Computed values

## the reaction SiI3OC(CH3)(CHC(CH3)(O))* → SiI2OC(CH3)(CHC(CH3)(O))* + I* on Si-terminated IrSi(011) (axes b < a < c)
RPBE//rev-vdW-DF2 results
remark: the barrier may be too low, as DFT didn't follow the whole path
transition-state energy relative to the gas-phase reactant: -0.05 eV

## SiF₂I₂* → SiF₂I* + I* on the Si-terminated NiSi₂(111) surface
RPBE//rev-vdW-DF2 results
transition-state energy relative to the gas-phase reactant: 0.72 eV

## the reaction Ru(EtCp)(dmpd)* → Ru(dmpd)* + (EtCp)* on Ru(0001) precovered with 7.5 O per nm², 1.59 nm² cell, dmpd: 2,4-dimethylpentadienyl
r²SCAN+rVV10//rev-vdW-DF2 results
remark: the same calculation in rev-vdW-DF2 missed its lab check on clean surfaces' barriers; any barrier to entering the layer is left out; DFT didn't follow the whole path
transition-state energy relative to the gas-phase reactant: -0.21 eV

## MoO₂Br₂(ads) → MoOBr₂(ads) + O(ads) on Mo(110) at a Br precoverage of 3.6 nm⁻², cell cross-section 1.12 nm^2
optB88-vdW//rev-vdW-DF2 results
remark: the same calculation in rev-vdW-DF2 missed its lab check on clean surfaces' barriers; the layer rearranges into a higher form than its reference, and a lower one may exist
transition-state energy relative to the gas-phase reactant: -4.12 eV
transition-state destabilization relative to the clean surface, both energies referenced to the gas (positive = less stable): 0.91 eV

## AlH₂I* dissociation to AlHI* + H* on the RhAl(110) surface exposing both Al and Rh
optB88-vdW//rev-vdW-DF2 results
remark: the same calculation in rev-vdW-DF2 missed its lab check
transition-state energy relative to the gas-phase reactant: -3.01 eV

## I atom transfer from adsorbed SiCl₃I to the Si-terminated (112) surface of tetragonal MoSi₂, leaving SiCl₃*
RPBE//rev-vdW-DF2 results
transition-state energy relative to the gas-phase reactant: 0.85 eV

## reaction Rh(acac)3* → Rh(CH3C(O)CHC(CH2)O)(acac)2* + H* on Rh(111) precovered with 1.3 acac per nm², 1.57 nm² cell, acac: acetylacetonate
optB88-vdW//rev-vdW-DF2 results
remark: the same calculation in rev-vdW-DF2 missed its lab check on clean surfaces' barriers; any barrier to entering the layer is left out
transition-state energy relative to the gas-phase reactant: -1.55 eV

## *SiHF₃ → *SiF₃ + *H over Ir(111)
RPBE//rev-vdW-DF2 results
remark: the path may rise further; it probably has a faster way to split; only an estimate, as no saddle converged; the top lies below the separated reactants or products
transition-state energy relative to the gas-phase reactant: 0.14 eV

## reaction Co(acac)3* → Co(CH3C(O)CHC(CH2)O)(acac)2* + H* on Si-terminated CoSi2(111), acac: acetylacetonate
RPBE//rev-vdW-DF2 results
transition-state energy relative to the gas-phase reactant: 2.49 eV

## the reaction W(CO)6* → W(CO)5* + CO* on W(110)
RPBE//rev-vdW-DF2 results
remark: the path may rise further; only an estimate, as no saddle converged
transition-state energy relative to the gas-phase reactant: 1.35 eV

## elementary reaction SiH₄* → SiH₃* + H* on the Si-terminated (111) surface of C54-phase TiSi₂ at a preadsorbed Br coverage of 8.8 nm⁻², cell cross-section 1.36 nm^2
r²SCAN+rVV10//rev-vdW-DF2 results
remark: the same calculation in rev-vdW-DF2 missed its lab check on clean surfaces' barriers; the layer has a lower arrangement that the search missed; the barrier may be too high, as the path starts above the reactants' lowest state; the surface itself rearranges; counts from the reactant's rearranged layer; the top may be too high, as its layer is in a higher form than the reactant's; the search may have missed a lower arrangement of the layer; may include a further rebuilding of the surface; the layer is metastable
transition-state energy relative to the gas-phase reactant: 0.92 eV

## the reaction CH3OH* → CH3* + OH* on Sc/Si-terminated ScSi(010) (axes c < a < b)
r²SCAN+rVV10//rev-vdW-DF2 results
remark: the same calculation in rev-vdW-DF2 missed its lab check
transition-state energy relative to the gas-phase reactant: -0.18 eV

## reaction Cu(acac)2* → Cu(CH3C(O)CHC(CH2)O)(acac)* + H* on Al-terminated θ-CuAl2(001), acac: acetylacetonate
rev-vdW-DF2 results
remark: this method missed its lab check; it probably has a faster way to split
transition-state energy relative to the gas-phase reactant: -3.51 eV

## the reaction C2H6* → C2H5* + H* on Si-terminated NbSi2(10-12)
RPBE//rev-vdW-DF2 results
transition-state energy relative to the gas-phase reactant: 1.52 eV

## CH₃CH₂CH₂CH₃* dissociation to CH₃CH₂CH₂CH₂* + H* on the NiAl(110) surface exposing both Al and Ni
RPBE//rev-vdW-DF2 results
transition-state energy relative to the gas-phase reactant: 1.86 eV

## surface reaction AlH₂I* → AlHI* + H* on the Al-terminated γ-TiAl(110) surface
RPBE//rev-vdW-DF2 results
transition-state energy relative to the gas-phase reactant: -1.52 eV